Within LDA, wurtzite ZnSe (P63mc) is found to have a formation energy from the elements of -0.66 eV atom⁻¹. Experimentally, ZnSe (F-43m) has a formation enthalpy of -159.1 kJ/mol (298 K).
KTa3Te6 (C2/m) was studied in optB86b-vdW, where its cell volume per atom equals 29.6 A^3/atom.
Within r2SCAN, the Mo-Tc-Al compound MoTc₂Al (#225) is found to have a minimum over directions of the r2SCAN phonon-limited resistivity ρ at 300 K of 18.02 μΩ cm, a maximum-to-minimum directional resistivity ratio from the r²SCAN functional of 1, a ρph(77 K) from Ziman's formula with r2SCAN of 2.18 μΩ cm, a temperature coefficient of the phonon-limited resistivity at 300 K in r2SCAN of 0.38 % per K, a Drude momentum relaxation time at T = 300 K calculated with r²SCAN of 11.0 fs and a plasma energy ħω_p (r2SCAN) of 4.98 eV.
Within r2SCAN, the La-Sc-Zr compound LaScZr (#187) is found to have a cell volume per atom of 27.8 A^3/atom.